formula	symmetry	case	functional	remark	ΔEf [eV]
Pb₂SnS₂Se	P1	neutral tin-on-selenium antisite defect (next to 3 Pb and 3 Sn), pure-element reservoirs, 36-atom supercell	r²SCAN	-	2.12
Au₁₂In₃Bi	Amm2	neutral native indium interstitial, pure-element reservoirs, 32-atom supercell	OFR2	doubtful: it includes the strain energy of another functional's geometry	0.78
MoCo₃Si₅	I4̄m2	neutral molybdenum-on-silicon antisite defect (site 3 of 3), pure-element reservoirs, 36-atom supercell	HSE	doubtful: it includes the strain energy of another functional's geometry	1.34
CsBe₂I₅	C2	neutral beryllium vacancy, pure-element reservoirs, 32-atom supercell	HSE	doubtful: it includes the strain energy of another functional's geometry	3.15